Simulation summary

r²SCAN gives Na2Mg3F8 (R-3m) a bulk modulus of 56 GPa.